Simulation summary

Formula, Symmetry, Case, Method, Remark, Formation energy [eV]
tungsten tetraboride (WB4), "P63/mmc, No. 194", "point defect B_i^0, W-rich environment, 40 atoms per supercell", BEEF-vdW, doubtful: it includes the strain energy of another functional's geometry, 4.07